| Compound | Symmetry | Method | Remark | Result |
|---|---|---|---|---|
| potassium molybdenum oxide (K₂Mo₂O₇) | P1̄, triclinic | DFT-r2SCAN | - | highest phonon frequency 962 cm-1; highest longitudinal phonon frequency at gamma 958 cm-1; mean phonon frequency 350 cm-1; Debye temperature of the mean phonon frequency 672 K; widest phonon gap 165 cm-1; zero point energy 65.2 meV/atom |
| rubidium arsenide (Rb₃As) | P6₃/mmc, hexagonal | r2SCAN + SOC | The undoped crystal's own electrons and holes change the coefficient by 10 μV/K or more up to 10¹⁹ per cm³ at 300 K, up to 10²⁰ at 600 K and up to 10²¹ at 900 K, and the second set's often at heavier doping and lower temperature too. Those values, of which some even have their sign reversed, hang on the gap, and on giving electrons and holes the same relaxation time. r2SCAN usually makes a gap too narrow. HSE06 gives these bands a gap of 0.39 eV | undoped carriers of each sign (300 K) 4.8e+17 per cm³; undoped carriers of each sign (600 K) 8.9e+18 per cm³; undoped carriers of each sign (900 K) 3e+19 per cm³ |